DFT results

We ran optB88-vdW//rev-vdW-DF2 on *AlCl2 → *AlCl + *Cl over W(110) (remark: the same calculation in rev-vdW-DF2 missed its lab check; a pose with a barely broken bond is lower) and found that its activation energy from the adsorbed reactant is 0.02 eV.
When a Cl atom (bonded to Zr of the surface) of reacted Cl2 (split into Cl (on Zr) and ClHO (with OH from the slab, on Zr)) on monoclinic ZrO2(-111) hydroxylated to 4.5 bridged OH groups/nm² (coverage 0.75 × 10¹⁴ cm⁻²) is calculated with PBEsol ΔSCF on r2SCAN+rVV10 geometries (remark: not checked against measurements; other products may be lower), the Cl 2p3/2 BE shift (reference: Cl attached to Cl in Cl2 vapor) is -5.22 eV.
When the SiCl* adlayer on Si–Ti-terminated C54-TiSi2(131) (cell axes a < b < c) (simulation cell of 1.11 nm² in the surface plane) is calculated with rev-vdW-DF2 (remark: not checked against measurements), the ΔEf per adsorbate at θ = 3.6 nm⁻² (ref. SiH4(g), HCl(g), H2(g)) is -1.76 eV, the ΔEf per adsorbate at θ = 5.4 nm⁻² (ref. SiH4(g), HCl(g), H2(g)) is -1.61 eV, the ΔEf per adsorbate at θ = 7.2 nm⁻² (ref. SiH4(g), HCl(g), H2(g)) is -1.48 eV, the ΔEf per adsorbate at θ = 9.0 nm⁻² (ref. SiH4(g), HCl(g), H2(g)) is -1.35 eV and the ΔEf per adsorbate at θ = 10.0 nm⁻² (ref. SiH4(g), HCl(g), H2(g)) is -1.22 eV.
We ran RPBE-D3//r2SCAN+rVV10 on BrF3 on hydroxylated α-cristobalite SiO2(101) with 4.9 Q3 silanols per nm² (undissociated, 0.61 molecules/nm²) (remark: the same calculation in r2SCAN+rVV10 missed its lab check) and found that its binding energy to the surface (negative if bound) is -0.69 eV.
When an O atom (bonded to 2 In and 2 Zn; 2.73 Å from the defect) at interstitial H (charge -1; as a hydroxyl; nearest metals Zn at 2.5 Å, Zn at 2.6 Å, In at 2.6 Å, In at 2.6 Å and In at 2.8 Å) in amorphous ternary oxide containing indium and zinc in a mole ratio of 2 to 1 is calculated with DFT (r2SCAN) (remark: such values missed their lab check; a learned potential made the glass; it may ionize in a larger cell; metals trap two of the electrons, and in HSE06 such forms are almost never as stable as charge +1; includes a lasting rearrangement of the glass), the C_Q(¹⁷O) is 1.72 MHz and the EFG asymmetry parameter η is 0.56.
We ran ωB97M-V//ωB97X-D3(BJ) on the gas-phase electron-impact dissociative ionization e + SiF3(NCO) → SiF2(NCO)⁺ + F + 2e (remark: not checked against measurements) and found that its thermochemical threshold Eth(0 K) is 15.16 eV.
We ran DFT (r2SCAN) on a native nitrogen interstitial neighboring a boron-for-gallium substitution in gallium mononitride (most favourable atomic arrangement for each defect charge) (remark: not checked against measurements) and found that its minimum principal component of the elastic dipole tensor for q = 0 (positive = expansive) is -9.9 eV, its middle principal value of the elastic dipole tensor Pij at q = 0 (positive = expands the crystal) is -7.1 eV and its largest principal value of the elastic dipole tensor in charge state 0 (positive for lattice expansion) is 12.0 eV.
When the reaction N(g) → N(surface) on N-covered Ru(0001) at a coverage of 7.9 N atoms/nm², starting from the clean surface (lateral cell area of 0.76 nm²) is calculated with r2SCAN+rVV10 (remark: this method missed its lab check), the average reaction energy from zero to this coverage is -5.58 eV.